Simulation summary

With PBEsol + Kubo-Greenwood, we obtain for a random distribution of Nb on the Al sublattice of cubic Al in #225 (12.0 defects per 100 lattice sites, static lattice, directionally averaged) a residual resistivity ρ0 of 80.1 uOhm cm and a residual electrical resistivity normalized by defect concentration of 6.7 μΩ cm per % of sites.
With LDA + Kubo-Greenwood on PBEsol geometries, we obtain for randomly placed Ni atoms on Cu sites in CuAl2 in I4/mcm (6.2 per 100 lattice sites, or 19% of the Cu sites, atoms at rest, averaged over directions) (remark: the extrapolation to zero broadening is over 20% unsure; may be somewhat high, as the method gives the perfect crystal a resistivity too) a residual resistivity ρ0 of 3.7 uOhm cm and a residual electrical resistivity normalized by defect concentration of 0.60 μΩ cm per % of sites.
With PBEsol + Kubo-Greenwood, we obtain for a random distribution of F on the N sublattice of cubic zirconium nitride (ZrN) in #225 (12.0 defects per 100 lattice sites, i.e. 24% of the N sublattice, static lattice, directionally averaged) (remark: many defects may have changed form on relaxing) a residual resistivity ρ0 of 123 uOhm cm and a residual electrical resistivity normalized by defect concentration of 10 μΩ cm per % of sites.
Calculations on a random distribution of Mo on the Ni sublattice of cubic intermetallic NiAl in #221 (2.8 defects per 100 lattice sites, i.e. 6% of the Ni sublattice, static lattice, directionally averaged) with LDA + Kubo-Greenwood on PBEsol geometries yield a residual resistivity ρ0 of 35.7 uOhm cm and a residual electrical resistivity normalized by defect concentration of 13 μΩ cm per % of sites.
With r2SCAN + Kubo-Greenwood on PBEsol geometries, we obtain for a random distribution of Mg on the W sublattice of cubic W in #229 (6.0 defects per 100 lattice sites, static lattice, directionally averaged) (remark: spin-orbit coupling, which is left out, would probably raise it) a residual resistivity ρ0 of 46.5 uOhm cm and a residual electrical resistivity normalized by defect concentration of 7.8 μΩ cm per % of sites.
With r2SCAN + Kubo-Greenwood on PBEsol geometries, we obtain for randomly located hafnium vacancy defects (V_Hf) in tetragonal hafnium silicide (Hf2Si) in #140 (6.2 defects per 100 lattice sites, i.e. 9% of the Hf sublattice, static lattice, directionally averaged) (remark: not fully relaxed) a residual resistivity ρ0 of 154 uOhm cm and a residual electrical resistivity normalized by defect concentration of 25 μΩ cm per % of sites.
Calculations on a random distribution of W on the Al sublattice of cubic intermetallic Al3Sc in #221 (2.9 defects per 100 lattice sites, i.e. 4% of the Al sublattice, static lattice, directionally averaged) with LDA + Kubo-Greenwood on PBEsol geometries yield a residual resistivity ρ0 of 64.6 uOhm cm and a residual electrical resistivity normalized by defect concentration of 22 μΩ cm per % of sites.
Calculations on a random distribution of Ir on the Ni sublattice of orthorhombic nickel silicide (NiSi) in #62 (12.0 defects per 100 lattice sites, i.e. 24% of the Ni sublattice, static lattice, directionally averaged) with LDA + Kubo-Greenwood on PBEsol geometries (remark: over 15% unsure, as the sampled cells differ) yield a residual resistivity ρ0 of 77.2 uOhm cm and a residual electrical resistivity normalized by defect concentration of 6.4 μΩ cm per % of sites.
Calculations on amorphous Ni36Al54O10 (melt-quenched, atoms at rest) with LDA + Kubo-Greenwood on PBEsol geometries (remark: the same calculation in r2SCAN missed its lab check on glasses; its elements have begun to separate, so it may depend on the cell's size; a learned potential made the glass) yield a residual resistivity ρ0 of 156 uOhm cm.
Calculations on a random distribution of Mo on the Ta sublattice of cubic Ta in #229 (3.0 defects per 100 lattice sites, static lattice, directionally averaged) with LDA + Kubo-Greenwood on PBEsol geometries (remark: spin-orbit coupling, which is left out, would probably raise it) yield a residual resistivity ρ0 of 2.5 uOhm cm and a residual electrical resistivity normalized by defect concentration of 0.83 μΩ cm per % of sites.
Calculations on a random distribution of Al on the Si sublattice of cubic cobalt silicide (CoSi2) in #225 (2.9 defects per 100 lattice sites, i.e. 4% of the Si sublattice, static lattice, directionally averaged) with r2SCAN + Kubo-Greenwood on PBEsol geometries (remark: the extrapolation to zero broadening is over 20% unsure) yield a residual resistivity ρ0 of 3.7 uOhm cm and a residual electrical resistivity normalized by defect concentration of 1.3 μΩ cm per % of sites.
With LDA + Kubo-Greenwood on PBEsol geometries, we obtain for a random distribution of W on the Ru sublattice of hexagonal Ru in #194 (3.1 defects per 100 lattice sites, static lattice, directionally averaged) a residual resistivity ρ0 of 4.4 uOhm cm and a residual electrical resistivity normalized by defect concentration of 1.4 μΩ cm per % of sites.